Computed values

Formula & Case & Functional & Remark & Result \\
\hline
V_O–2H complex near the Si$_{4}$O$_{5}$N$_{2}$/Si(001) interface & 4.7 Å into the a-Si$_{4}$O$_{5}$N$_{2}$ from interface 1 & HSE & one site in one model; the defect moves or rebonds away from this site; its rebonding leaves an atom further out short of a bond; the passivant doesn't stay bonded at the defect; not checked against measurements & total energy gain from adding 2 free H atoms, charge state +2 throughout 3.50 eV; total energy gain from adding 2 free H atoms, charge state +1 throughout 3.03 eV \\
aqueous cleavage of the Si-O bond of SiF-O at a corner of the prism Si$_{6}$O$_{9}$, on the edge between its two triangles, whose other corners bear H (a cluster model of SiO$_{2}$) by HF & explicit solvation by 3 further H2O, 1 mol dm⁻³ etchant, associative mechanism as an alternative to the lowest route found & PBE0-D3(BJ)/SMD//B3LYP-D4 & this method missed its lab check & Gibbs energy of activation at 25 °C taken as the largest increase from the reactants or any preceding minimum 60.4 kJ mol⁻¹ \\
bare monoclinic HfO2(-111) & one impact of a neutral 50 eV Ar atom, incident at 30° from the normal, on a line that passes 1.97 Å from O 1.0 Å below the top and 0.48 Å from Hf 1.5 Å below the top, slab at 0 K, at the moment of the greatest force on the projectile & r2SCAN molecular dynamics & one trajectory, not a mean & force on the incident particle 124.4 eV/Å; projectile–Hf nearest-neighbor distance 1.42 Å; instantaneous penetration depth of the projectile from the topmost host atom (negative above it) 0.11 Å; kinetic energy carried by the projectile 9.46 eV \\
the transition state in the aqueous oxidation of the Si-B bond of SiH2(OH)-BH3⁻ (a cluster model of boron-doped silicon) by H2O2 with HF & 3 further explicit waters, etchant at 1 mol/L, its parts already together, one-step oxidation; at this point: Si-O forms, B-O forms, Si-B breaks, O-O breaks and H transfer & B3LYP-D4/C-PCM & - & length of the Si–B bond to the leaving group 2.087 Å; imaginary frequency (absolute value) 594 cm-1; length of the partially formed Si-O bond 2.107 Å; bond angle between the attacking and departing groups 74 deg \\